Compound & Symmetry & Case & Theory & Result \\
\hline
CuBa2F6 & Cmce & neutral missing F atom (5-fold site), 36-atom cell & r2SCAN+D3(BJ)-ATM & calculated largest spacing between adjacent energy levels near the Fermi level 2.225 eV; calculated occupied-unoccupied gap 0.018 eV \\
Ga12Mn & Im-3 & (001)-oriented surface, 11.2 Å film & HSE06 & N(E) within ~0.2 eV of EF 0.284 states/eV per atom; spin polarization near the Fermi level -3.60 %; maximum spin magnetic moment on a single atom 3.860 Bohr magnetons \\
PdNi4 & - & (100) film, about 7 Å thick ({211} on the underlying cubic axes), with Fe for the outermost Ni & PBEsol+SOC & N(E) within ~0.2 eV of EF 1.305 states/eV per atom; maximum spin magnetic moment on a single atom 2.950 Bohr magnetons; largest orbital moment magnitude on any atom 0.060 Bohr magnetons \\
AlCo8 & I4/mmm & (110)-oriented surface, 10.5 Å film & HSE06 & calculated band gap Eg 0.00 eV \\